{"compound": "beta-gallium(III) oxide", "system": "Hf_Ga-V_Ga, at Ga sites with 4 O neighbors (average 1.84 Å) and 4 O neighbors (average 1.84 Å), spin moment 2 μB in the +2 charge state and 1 μB in the +1 charge state", "method": "r²SCAN", "remark": "the spin is unsure; one charge is never the lowest (negative U); the pair isn't bound at some charges; from an extrapolated curve; such values missed their lab check", "relaxation energy (charge +2, from the geometry of charge +1) [eV]": 0.98}
{"compound": "hydroxylated bixbyite In2O3(111) with 3.4 bridging OH per nm²", "system": "etch step *In + *OH + HF(g) + H2O(g) → *In-F + H2O(g) + H2O(g) (HF turning OH into H2O, with H2O as the proton's relay), simulation cell of 1.78 nm²", "method": "RPBE//r²SCAN+rVV10", "remark": "not checked against measurements", "co-adsorption energy of both molecules before reaction (negative if bound) [eV]": -1.04, "reaction energy (from the separated reactants to the separated products) [eV]": -0.48, "reaction energy (from the separated reactants to the adsorbed products, before desorption) [eV]": -1.18}